Calculated properties

the Fe$_{4}$CoPt$_{2}$Ni(110) surface in P4mm, #99 (9.4 Å film) was studied in r²SCAN, where its total magnetic moment per atom equals 2.0 μB/atom.